Crystal  Symmetry  Theory  Remark  Formation energy [eV/atom]  observed
Pb$_{2}$GeHgTe$_{4}$  Cmmm  HSE  doubtful: it includes the strain energy of another functional's geometry  -0.20  -
η-Cu$_{2}$In  P6$_{3}$/mmc  MS-B86bl  doubtful: it includes the strain energy of another functional's geometry  0.06  formation enthalpy -24 kJ/mol (η)
intermetallic IrPt$_{4}$Ag$_{3}$  P3m1  LDA  doubtful: it includes the strain energy of another functional's geometry  0.11  -
Sc6In2CN  P4/mmm  SevenNet-0 (machine-learned potential)  -  -0.94  -
ScBN$_{2}$  Aem2  r2SCAN+rVV10  -  -1.45  -
intermetallic Ir$_{7}$Sn  Fm$\bar{3}$m  LDA  -  0.03  -
strontium silver sulfide (SrAg$_{2}$S$_{2}$)  I4$_{1}$/amd  mBEEF  doubtful: it includes the strain energy of another functional's geometry  -1.06  -
gadolinium palladium phosphide (GdPd$_{2}$P$_{2}$)  I4/mmm  r²SCAN  doubtful: it includes the strain energy of another functional's geometry  -1.00  -